O vacancy with added NH near the interface of amorphous La2O3 on amorphous SiO2, within non-crystalline La2O3, 0.5 Å from interface no. 1 by HSE (remark: one site in one model; shallow levels aren't counted; the passivant doesn't stay bonded at the defect; includes a wider rearrangement of the stack; a more oxidized form may be more stable; its depth differs with its charge) => stable charge state at the a-La2O3 VBM 6 e, stable defect charge for the Fermi level at the bottom of the conduction band of amorphous La2O3 -2 e
phosphorus substituting for silicon with added hydrogen close to the interface between HfO2 and Si(001), 0.4 Å deep in Si, interface 1, top HfO2/Si(001) interface by HISS (remark: one site in one model; the passivant doesn't stay bonded at the defect; includes a wider rearrangement of the stack; not checked against measurements) => dissociation energy for release of a free H atom, defect charge q = -1 in both initial and final states 0.77 eV
amorphous indium gallium zinc oxide with an atomic ratio of In:Ga:Zn = 5:1:3, O atom (of a hydroxyl; neighbours Zn at 2.02 Å (which has 4 O), Zn at 2.03 Å (4 O), Zn at 2.08 Å (4 O); H at 0.997 Å; 1.0 Å from the defect) at interstitial H (charge +1; as a hydroxyl; nearest metals Zn at 2.3 Å, Zn at 2.4 Å, Zn at 2.6 Å, In at 2.8 Å and Zn at 3.0 Å) by HSE06 on r2SCAN geometries (remark: such values missed their lab check; a learned potential made the glass) => nuclear quadrupole coupling constant C_Q of ¹⁷O -3.99 MHz, asymmetry ηQ of the quadrupole coupling tensor 0.57
amorphous HfO2 with 5.0 HBr nm⁻² adsorbed on the clean surface, periodic surface cell, 1.20 nm² in area by HSE06//r2SCAN+rVV10 (remark: a rebuilt layer, which a real surface needn't reach; one patch of a glass that a learned potential made) => lowest unoccupied state in the upper half of the slab, referenced to the vacuum level -2.82 eV
isolated Ti(ads) at step B (triangular microfacet) of Cu(111) by GGA-PBEsol (remark: the same calculation in r2SCAN+rVV10 missed its lab check on metal adatoms) => atomic adsorption energy at the ascending step edge, relative to the free atom (negative if bound) -4.911 eV
Ga substituting for Mo in free-standing monolayer 2H-MoTe2 by r2SCAN+rVV10 (remark: such values missed their lab check) => transition level ε(−/2−) measured from the VBM 1.30 eV, transition level ε(−/2−) measured down from the CBM -0.12 eV, defect level ε(-1/-2) with respect to the vacuum level -3.78 eV
fluorine incorporated in place of oxygen in an amorphous Ga-Zn-O network (Ga-to-Zn ratio of 5 to 1), at an O site with original Ga–O bond lengths of 1.85, 1.85 and 1.89 Å, EF at the CBM, referenced to ½F2 and ½O2 by r²SCAN (remark: a learned potential made the glass; not checked against measurements; one site in one model; it settled at another place or with other bonds) => ΔEf (charge +1) 0.27 eV
β-Ga2O3 (C2/m), Li on Ga's site next to Si on Ga's site, charge -1, at a 4-fold site of Ga and a 6-fold site of Ga, C1 symmetry by r²SCAN => average Si–O bond length over 4 bonds to the defect Si 1.647 Å, net μ_spin 0 μ_B
elementary step CCO* + * → C2* + O* on Ir(100) by r2SCAN+rVV10//rev-vdW-DF2 (remark: not checked against measurements) => ΔE of reaction with adsorbates at infinite separation 0.92 eV
vacancy-compensated Al-doped Pca2₁ Hf0.25Zr0.75O2, Al on 6.25% of cation sites and vacancies on 1.56% of O sites, no applied stress, random alloy modelled by one Zr23Hf7Al2O63 SQS, single-domain, axis convention: 1 the longest axis, 3 parallel to P on the fluorite-referenced branch by r²SCAN (remark: not checked against measurements; functionals disagree widely) => piezoelectric coefficient e33 -1.10 C/m2
amorphous In-Ga-Zn oxide (In:Ga:Zn = 5:1:6), O atom (bonded to 2 In and 2 Zn; 2.70 Å from the defect) at an O vacancy with one H 2.7 Å away (charge -1; as H on metal; the missing O was bonded to 1 In, 1 Ga and 1 Zn; the metals nearest to the vacant site are Ga at 1.6 Å, Zn at 1.7 Å, In at 2.3 Å, Zn at 3.2 Å and Zn at 3.7 Å) by r²SCAN (remark: not checked against measurements; a learned potential made the glass; it may ionize in a larger cell; metals trap two of the electrons, and in HSE06 such forms are almost never as stable as charge +1; without the cell's charged background, about 0.2 eV higher per unit of positive charge; with the core hole its sign may differ) => O 1s binding energy shift without final-state effects, relative to the O average in the defect-free film -0.42 eV, defect-induced initial-state shift in the O 1s binding energy of the same atom -0.16 eV
β-ZrF4(100) with one added ZrF4 unit, ligand transfer F* + AlCl(CH3)2 → Cl* + AlF(CH3)2, which hands Cl to the added Zr atom (originally bonded to 6 F; already with 1 Cl in place of as many F), 1.54 nm² cell by ωB97M-V//r2SCAN+rVV10 (remark: r2SCAN+rVV10 missed its lab check on barriers; a lower path may exist; a more strongly bound state lies off this path) => overall barrier including desorption (largest rise from any state to a later one) 1.88 eV
amorphous ZrO2 on amorphous Al2O3, O vacancy (charge +2; 1.1 Å into the amorphous Al2O3 from the interface; nearest its centre are O at 1.5 Å, Al at 1.7 Å and Al at 2.2 Å) in a stack by PBEsol on HSE06 geometries (remark: atoms' shifts narrowly missed their lab check; one small model of the interface) => initial-state contribution to the defect-induced O 1s binding-energy shift of an atom 3.4 Å from the defect's center 0.18 eV, initial-state Al 2p BE shift due to the defect for the atom with the lower of 2 distinct values 3.5 Å from its center 0.09 eV, initial-state Al 2p core-level shift (CLS) in binding energy due to the defect for a single atom at 3.5 Å from its centre (higher in value of 2 inequivalent sites there) 0.29 eV, initial-state contribution to the defect-induced O 1s binding-energy shift of an atom 3.5 Å from the defect's center 0.29 eV, initial-state contribution to the defect-induced O 1s binding-energy shift of an atom 3.6 Å from the defect's center 0.56 eV
SiH2I/Mo3Si(110) (Si termination, PF3 precoverage 3.7 nm⁻²), slab area 1.35 × 10⁻¹⁴ cm² per cell by RPBE//rev-vdW-DF2 (remark: the same calculation in rev-vdW-DF2 missed its lab check on clean surfaces; an adsorbed state may be short-lived) => ΔE_ads relative to the clean surface (positive = weaker adsorption) 0.69 eV
thermal ALD of RuAl on Al-terminated RuAl(100) from RuCp2, then Al(C2H5)3, doses: 10 Pa for 2 s then 100 Pa for 10 s, with 5 s purges by a mean-field microkinetic model on rev-vdW-DF2 (worse than guessing on published processes) (remark: this model missed its lab check; the model has no sink for the precursor's carbon, so any that stays limits growth; the cycles deposit an excess of the co-reactant's metal; the co-reactant alone keeps depositing its own metal) => net per-cycle Ru growth at 200 °C 0.0060 atoms/nm², net per-cycle Ru growth at 300 °C 0.031 atoms/nm², net per-cycle Ru growth at 400 °C 0.10 atoms/nm²
diamond cubic Si (Fd-3m), Bi on Si's site next to S on Si's site, charge 0, spin 1/2, about Cs symmetry, nucleus: Si with 4 Si at 2.34 to 2.36 Å, 5.82 Å from the atom with the most spin, mean of 2 alike by HSE (remark: probably depends on the cell's size; the isotropic part lacks core polarization) => ²⁹Si principal hyperfine coupling constant (smallest in magnitude) -18.4 MHz, intermediate-magnitude principal value of the ²⁹Si hyperfine tensor -18.5 MHz, ²⁹Si HF tensor principal value Aii (largest in magnitude) -19.7 MHz
A-type La2O3, carbon on the lanthanum site (C_La), spin-polarized, total moment 3 μB at charge state +4 and 2 μB at charge state +3, not the lowest-energy structure but a metastable one at charge state +3 by HISS (remark: it has rearranged away from the named sites; the same atoms are lower as another defect; the spin is unsure) => generalised configuration coordinate offset ΔQ between the +4 and +3 charge states 3.78 amu^½ Å, largest atomic displacement between the +4 and +3 charge states 0.21 Å
amorphous indium gallium zinc oxide with an atomic ratio of In:Ga:Zn = 2:1:3, O atom (bonded to 2 In and 2 Zn; 2.72 Å from the defect) at an O vacancy (charge +2; the missing O was bonded to 2 In and 2 Zn; nearest metals Zn at 2.1 Å, In at 2.3 Å, In at 2.3 Å, Zn at 2.4 Å and Zn at 3.5 Å) by r²SCAN (remark: such values missed their lab check; a learned potential made the glass) => nuclear quadrupole coupling constant C_Q of ¹⁷O 2.38 MHz, asymmetry ηQ of the quadrupole coupling tensor 0.48
anatase O2Ti, fluorine-magnesium pair (F_O–Mg_Ti), charge 0, spin 1/2, about C2v symmetry, nucleus: O with 3 Ti at 1.92 to 2.00 Å, 2.7 Å from the atom with the most spin, mean of 4 alike by DD-PBE0 on HSE06 geometries (remark: this charge is never the stable one) => isotropic ¹⁷O HFCC -8.68 MHz, anisotropic part b of the ¹⁷O hyperfine interaction (A∥ = a_iso + 2b) -7.20 MHz, ¹⁷O quadrupole coupling constant -1.12 MHz, N↑ − N↓ in the atom's Voronoi cell 0.042 electrons
amorphous In-Zn oxide (In:Zn = 5:1), In atom (bonded to 5 O and 1 H; to 5 O without the defect; 1.94 Å from the defect) at interstitial H (charge -1; as H on metal; nearest metals In at 1.9 Å, In at 1.9 Å, In at 2.3 Å, In at 3.0 Å and Zn at 3.6 Å) by r²SCAN (remark: not checked against measurements; a learned potential made the glass; usually not the lowest form at this charge; without the cell's charged background, about 0.2 eV higher per unit of positive charge; with the core hole its sign may differ) => In 1s binding energy shift without final-state effects, relative to the In average in the defect-free film 0.11 eV, defect-induced initial-state shift in the In 1s binding energy of the same atom -0.26 eV
alpha-Al2O3 (R-3c), silicon on the aluminum site (Si_Al), total magnetization (μB): 0 for q = +1, 1 for q = 0 by r²SCAN (remark: one charge is never the lowest (negative U); such energies were too low in their lab check) => Franck-Condon photoionization energy for electron release from charge 0 3.20 eV, vertical emission energy for radiative hole capture at charge state 0 3.95 eV
a-SiO2 surface at a coverage of 4.1 OH/nm², gain peak (mostly the O-H stretch of OH bonded to Si) in the infrared difference spectrum (after less before, reacting groups only, field normal to the surface, 20 cm-1 line width) of the step (O)2Hf(NEtMe)2* + H2O → (O)2Hf(NEtMe)(OH)* + HNEtMe (earlier: Hf(NEtMe)4 binds at O-H and loses NEtMe as HNEtMe, then the grafted group loses NEtMe as HNEtMe to another O-H), computational cell 1.5 nm² in area by r2SCAN+rVV10 (remark: such values missed their lab check in r2SCAN+rVV10; one small patch, and a learned potential made the glass; the product may have lower forms) => harm. freq. 3807 cm⁻¹
a-InGaO (In:Ga = 1:5), O atom (bonded to 2 In and 1 Ga; 3.78 Å from the defect) at interstitial H (charge -1; as H on metal; nearest metals Ga at 1.5 Å, Ga at 2.2 Å, Ga at 2.6 Å, Ga at 3.2 Å and Ga at 3.3 Å) by LAK on r2SCAN geometries (remark: such values missed their lab check; a learned potential made the glass; usually not the lowest form at this charge) => nuclear quadrupole coupling constant C_Q of ¹⁷O 5.35 MHz
Er-doped rutile TiO2 with 1 Er replacing Ti and 1 interstitial H per 16 formula units, space group P1, fully optimized lattice, most stable atomic arrangement found by r2SCAN+rVV10 (remark: not checked against measurements; the rutile cell can't hold a distortion that may lower it) => average Ti bond length 1.951 Å, shortest nearest-neighbour bond length at Ti sites 1.846 Å, effective number of nearest neighbors around Ti 5.8, largest titanium shift from the ideal position 0.21 Å, average Er bond length 2.172 Å, shortest nearest-neighbour bond length at Er sites 2.161 Å
the reaction CH2CHCHO* + O* → CH2CHCO* + OH* on Ni(111) by optB88-vdW//rev-vdW-DF2 (remark: the same calculation in rev-vdW-DF2 missed its lab check) => transition-state energy relative to the separately adsorbed reactants 1.49 eV
initially bare bixbyite Y2O3(111), after replacing 0.5 O per nm² by 2 Br each, 1.94 nm² cell by r2SCAN+rVV10 => mean Bader charge of added Br bonded to 3 Y -0.77 e, d(Br-Y), mean for added Br bonded to 3 Y 3.000 Å
Al on the Ti sublattice at the Σ5 symmetric tilt grain boundary with (210) boundary plane and [001] tilt axis in rock-salt TiN, solute at the Ti site with the most free volume, 1 atom per 0.80 nm² by r²SCAN (remark: not checked against measurements) => energy of the segregated solute minus that of the solute on a substitutional site in bulk TiN 0.01 eV
the aqueous cleavage of the Ge-Ge bond of GeH2(OH)-GeH3 (a cluster model of germanium) by OH⁻ with N(CH3)4⁺, 3 further explicit waters, etchant at 1 mol/L, its parts already together, associative path by PBE0-D3(BJ)/SMD//B3LYP-D4 (remark: this method missed its lab check; the change with temperature is unreliable; ωB97M-V's barriers for Ge and SiGe are far above those from measured etch rates) => log10 of the pseudo-first-order Eyring rate constant per bond in s⁻¹ at 80 °C and 1 mol/L preassociated etchant 1.5
reaction HCOOH* → HCO* + OH* on Rh(111) precovered with 2.5 Me-amd per nm², 1.57 nm² cell, Me-amd: N,N'-dimethylacetamidinate by optB88-vdW//rev-vdW-DF2 (remark: the same calculation in rev-vdW-DF2 missed its lab check on clean surfaces' barriers; the barrier may be too high, as the path starts above the reactants' lowest state; any barrier to entering the layer is left out) => transition-state energy relative to the gas-phase reactant -0.44 eV
tetragonal rutile O2Sn, nitrogen-nitrogen pair (N_O–N_O), charge state +1, total spin 1/2, approximate point group C1 by r2SCAN on HSE06 geometries (remark: this charge is never the stable one) => total spin population on the N atoms 0.83 electrons, total spin population on the O atoms 0.12 electrons, total spin population on the Sn atoms 0.04 electrons
CH3OH* → CH2OH* + H* on Ru(0001) precovered with 2.9 CH2CHCH2/nm², slab area 1.02 × 10⁻¹⁴ cm² per cell by harmonic transition-state theory on RPBE//rev-vdW-DF2 => lg(k_fwd/s⁻¹) at 200 °C -2.1, lg(k_fwd/s⁻¹) at 300 °C 0.1, lg(k_fwd/s⁻¹) at 400 °C 1.7, log₁₀(k_−1/s⁻¹), reverse step, per site with θ = 1 for each reacting adsorbate, T = 300 °C 5.8
the reaction AlH(CH3)2* + CuCl* → AlH(CH3)2Cl* + Cu* on Al/Cu-terminated η2-CuAl(001) (axes b < c < a) by optB88-vdW//rev-vdW-DF2 (remark: the same calculation in rev-vdW-DF2 missed its lab check) => transition-state energy relative to the separately adsorbed reactants 0.51 eV